- bare a-Al2O3 slab, reaction Al(hfac)3* + 3 H* (on O) → Al vacancy holding 3 H + Al(hfac)3(g) at a top Al atom (originally bonded to 3 O), periodic surface cell, 1.11 nm² in area: HSE06-D3(BJ)//r2SCAN+rVV10 (remark: not checked against measurements; a state may be metastable; crowded by its periodic images; one patch of a glass that a learned potential made) energy cost of releasing the etch product from the surface into the gas phase 1.94 eV
- HfF4(100), reaction Hf(NMe2)4* → Hf vacancy + Hf(NMe2)4(g) at a top Hf atom (originally bonded to 6 F), 1.52 nm² cell: RPBE//r2SCAN+rVV10 (remark: not checked against measurements) energy cost of releasing the etch product from the surface into the gas phase -0.20 eV
- non-crystalline GaF3, reaction Ga* + 3 F* → Ga vacancy + GaF3(g) at a top Ga atom (originally bonded to 5 F), periodic surface cell, 1.39 nm² in area: r2SCAN+rVV10 (remark: not checked against measurements; one site of one small amorphous model) energy cost of releasing the etch product from the surface into the gas phase 3.10 eV
- non-crystalline AlOF, reaction Al(NH3)2* + 3 F* → Al vacancy + AlF3(NH3)2(g) at a top Al atom (originally bonded to 4 F and 2 O), reconstructed surface, 1.39 nm² cell: RPBE//r2SCAN+rVV10 (remark: not checked against measurements; a state may be metastable; one site of one small amorphous model) energy cost of releasing the etch product from the surface into the gas phase 0.83 eV
- F-terminated bixbyite In2O3(111) (3.4 F nm⁻²), reaction In(CH3)2* + F* → In vacancy + InF(CH3)2(g) at a top In atom (originally bonded to 3 O and 3 F), periodic surface cell, 1.78 nm² in area: RPBE//r2SCAN+rVV10 (remark: not checked against measurements; a state may be metastable) energy cost of releasing the etch product from the surface into the gas phase 1.07 eV
- α-AlF3, (11-20) surface, reaction Al(Me2amd)2* + F* → Al vacancy + AlF(Me2amd)2(g) (Me2amd = N,N'-dimethylacetamidinate) at a top Al atom (originally bonded to 5 F), periodic surface cell, 1.39 nm² in area: r2SCAN+rVV10 (remark: not checked against measurements) energy cost of releasing the etch product from the surface into the gas phase 5.80 eV
- amorphous HfO2 film surface carrying 6.7 fluorine atoms per nm², reaction Hf(OCH3)* + 3 F* → Hf vacancy + HfF3(OCH3)(g) at a top Hf atom (originally bonded to 5 F and 1 O), periodic surface cell, 1.19 nm² in area: ωB97M-V//r2SCAN+rVV10 (remark: not checked against measurements; one patch of a glass that a learned potential made; the surface is metastable, as it has a lower form) energy cost of releasing the etch product from the surface into the gas phase 4.82 eV
- β-ZrF4(100) slab, reaction Zr(NH3)* + 4 F* → Zr vacancy + ZrF4(NH3)(g) at a top Zr atom (originally bonded to 6 F), periodic surface cell, 1.54 nm² in area: RPBE//r2SCAN+rVV10 (remark: not checked against measurements) energy cost of releasing the etch product from the surface into the gas phase 0.74 eV
- F-terminated β-Ga2O3(010) (11.6 F/nm²), reaction GaBr2* + F* → Ga vacancy + GaFBr2(g) at a top Ga atom (originally bonded to 3 F and 2 O), periodic surface cell, 1.37 nm² in area: r2SCAN+rVV10 (remark: not checked against measurements; a state may be metastable; the surface is metastable, as it has a lower form) energy cost of releasing the etch product from the surface into the gas phase 4.47 eV
- InF3(01-12) facet, reaction InI3* → In vacancy + InI3(g) at a top In atom (originally bonded to 6 F), periodic surface cell, 1.17 nm² in area: r2SCAN+rVV10 (remark: not checked against measurements; a state may be metastable) energy cost of releasing the etch product from the surface into the gas phase 2.72 eV
- MgCl2(10-14) facet, reaction Mg(Me2amd)2* → Mg vacancy + Mg(Me2amd)2(g) (Me2amd = N,N'-dimethylacetamidinate) at a top Mg atom (originally bonded to 5 Cl), periodic surface cell, 1.56 nm² in area: rev-vdW-DF2//r2SCAN+rVV10 (remark: not checked against measurements) energy cost of releasing the etch product from the surface into the gas phase 2.79 eV
- fluorinated (-111) facet of m-HfO2 carrying 18.3 F per square nanometre, reaction HfCl4* → Hf vacancy + HfCl4(g) at a top Hf atom (originally bonded to already come out onto the surface, 6.3 Å from its site, and has 6 F), reconstructed surface, 1.31 nm² cell: RPBE//r2SCAN+rVV10 (remark: not checked against measurements; a state may be metastable; includes a rearrangement of the surface; the surface has many rebuilt forms, and lower ones may exist; the surface is metastable, as it has a lower form) energy cost of releasing the etch product from the surface into the gas phase -0.44 eV
- HfF4(100), reaction Hf(PEt3)* + 4 F* → Hf vacancy + HfF4(PEt3)(g) at a top Hf atom (originally bonded to 6 F), 1.52 nm² cell: r2SCAN+rVV10 (remark: not checked against measurements) energy cost of releasing the etch product from the surface into the gas phase 4.63 eV
- clean wurtzite ZnO(10-10) surface, reaction ZnCl2(CO)2* + 2 H* (on O) → Zn vacancy holding 2 H + ZnCl2(CO)2(g) at a top Zn atom (originally bonded to 3 O), periodic surface cell, 1.34 nm² in area: rev-vdW-DF2//r2SCAN+rVV10 (remark: not checked against measurements; a state may be metastable) energy cost of releasing the etch product from the surface into the gas phase 2.72 eV
- NiCl2(10-14), reaction Ni(SCH3)* + Cl* → Ni vacancy + NiCl(SCH3)(g) at a top Ni atom (originally bonded to 5 Cl), 1.44 nm² cell: r2SCAN+rVV10 (remark: not checked against measurements) energy cost of releasing the etch product from the surface into the gas phase 3.71 eV
- CoCl2(10-14) plus one CoCl2 unit, reaction Co(CO)* + 2 Cl* → CoCl2(CO)(g) at the added Co atom (originally bonded to 4 Cl), periodic surface cell, 1.49 nm² in area: r2SCAN+rVV10 (remark: not checked against measurements; another spin state is close in energy) energy cost of releasing the etch product from the surface into the gas phase 1.95 eV
- LaF3(0001) facet, reaction LaCl2* + F* → La vacancy + LaFCl2(g) at a top La atom (originally bonded to 9 F), periodic surface cell, 1.33 nm² in area: RPBE//r2SCAN+rVV10 (remark: not checked against measurements) energy cost of releasing the etch product from the surface into the gas phase 3.03 eV